Computed values

| compound | symmetry | method | volumetric mass density [g/cc] |
|---|---|---|---|
| RbFeO$_{2}$ | P2$_{1}$2$_{1}$2$_{1}$ | r2SCAN+U | 4.26 |